{"formula": "Si0.5Ge0.5(100)-2×1 capped with one H per dimer atom", "case": "etch step H2O2(g) → H2O (near the surface, with no covalent bond to it) + O (on the site's own Ge and its neighbour Si), with the surface's Ge-Si (the named bond) parted (the first reaction of H2O2 near the Ge-Si dimer bond of (*Si)2(*SiH)GeH), reactant-state bonds at one Si centre: r(Si–H) = 1.49 Å, r(Si–Ge) = 2.38/2.39/2.44 Å, cell area = 1.22 nm²", "xc": "HSE06-D3(BJ)//r2SCAN+rVV10", "remark": "not checked against measurements; one random arrangement of the alloy", "adsorption energy before reaction (negative if bound) [eV]": -0.22, "reaction energy (from the separated reactants to the product) [eV]": -4.58}